DFT results

HSE predicts that an interface-adjacent H interstitial in the SiO2/GaN(1-100) heterostructure (3.3 Å into the amorphous SiO2 from interface 1, bonded to 1 O at charge +1, bonded to 1 Si at charge -1) (remark: one site in one model; this method missed its lab check) has an isotropic hyperfine coupling constant A_iso of the 1H nucleus with the most spin density, charge state 0 of 1459.9 MHz.